Calculated properties

formula	space group	experiment	theory	ΔH_f [eV per atom]
Br2 P2 S1	P2/c	-	r2SCAN+D4	-0.24
SiO2	P21	SiO2 (α): formation enthalpy = -910.7 kJ/mol (single crystal, 298.15 K, calorimetry)	r2SCAN+rVV10	-3.02
Br1 Cl4 Zr1	C2	-	optB86b-vdW	-1.64
Cu1 Li1 S1	P4/nmm	-	r²SCAN	-0.83
lithium antimonate	Pnna	-	r²SCAN	-1.85
PbPtF8	C2	-	r²SCAN	-1.72
F1 H1 Li2 O1	I4mm	-	r2SCAN+rVV10	-2.22
B2 O12 Rb3 V3	P31m	-	r²SCAN	-2.48